Computed values

At the HISS+SOC level, the (101) surface of HfO2 (P42/nmc) (11.7 Å film) shows a calculated band gap of 6.75 eV. When bulk HfO2 (phase not stated) is measured, the band gap is 5.9 eV.
According to OFR2, Mg2ZnNiO4 (Cmmm, no. 65) (remark: not the ground state) has a magnetization M of 0.25 Bohr magnetons per atom.
At the r2SCAN level, Mo incorporated on the Ta sublattice (Mo_Ta) in K2TaRuO6 (Fm-3m, no. 225) (substituted fraction x = 1/4) (remark: not the ground state; doubtful) shows a mean density of states in a window of roughly ±0.4 eV centred on EF of 0.156 states/eV per atom, a degree of spin polarisation around EF of 14.03 %, a net spin magnetic moment per cell of 10.83 μ_B and a largest local magnetic moment (spin contribution) of 1.855 μ_B.
At the r2SCAN level, a neutral Sc self-interstitial (Sc_i) in Sc3Pt2Sn3 (P31m, no. 157) (calculated in a cell of 24 atoms) shows a greatest distance moved by any host atom of 0.291 Å.
According to PBEsol, a neutral In antisite on the Sb site (In_Sb) (4-fold site) in Au5Ag2In6Sb2 (P1, no. 1) (relative to the pure elements, supercell of 30 atoms) has a defect formation enthalpy ΔHf of -0.34 eV.
According to r2SCAN, the (0 1 0) surface of In3GaNAs3 (Cm, no. 8) (film 8.1 angstroms in thickness) has an E_surf of 0.46 J m-2.
At the PBEsol level, a neutral C antisite on the Si site (C_Si) (site 1 of 3) in Hf2WSi3C6 (P3m1, no. 156) (relative to the pure elements, supercell of 36 atoms) shows a defect formation enthalpy ΔHf of 4.57 eV.
According to EV93, a (11-20) slab of TlCdInBr6 (t ≈ 10 Å, outermost Br atoms replaced with Cl) has a CBM depth below vacuum of 3.56 eV.
According to N12, a (11-20) slab of IrRhNi2Al4 (roughly 8 Å in thickness, a {110} face of the cubic parent, outermost aluminum substituted with silver) has a calculated band gap of 0.00 eV.
At the r2SCAN level, a neutral I vacancy (V_I) (next to 1 Ga, 3 In and 2 Na) in NaIn2GaI4 (P2/m, no. 10) (calculated in a cell of 32 atoms) shows a net spin magnetic moment per cell of 1 μ_B and a largest local magnetic moment (spin contribution) of 0.167 μ_B.
At the PBEsol level, the (1 0 0) surface of Ta4N5 (I4/m, no. 87) (film 13.6 angstroms in thickness) shows a mean density of states in a window of roughly ±0.2 eV centred on EF of 0.299 states/eV per atom.
At the PBEsol+DMFT level, Co4PtNi4 (I4/mmm) shows a calculated band gap of 0.00 eV.
According to SevenNet-0+D3(BJ) (machine-learned potential), Li2PtO3 (C2/m) has an atomic volume of 9.2 A^3/atom.
According to HSE06, Bi substituting for Te (next to 1 Ti and 2 Zr) in a sheet of Zr3TiTe8 (1 in 24) has a work function of 5.13 eV.
According to PBEsol, Ni2Cu2Al2In (Amm2) has a mean density of states in a window of roughly ±0.4 eV centred on EF of 0.366 states/eV per atom and a mixing enthalpy with respect to I4mm Ni2Cu2Al3 and I4mm Ni2Cu2In3 of 41.31 meV/atom.
According to LDA (VWN), Pb incorporated on the In sublattice (Pb_In) in NaInSe2 (R-3m, no. 166) (substituted fraction x = 1/7) (remark: doubtful) has a net spin magnetic moment per cell of 0.003 μ_B and a largest local magnetic moment (spin contribution) of 0.000 μ_B.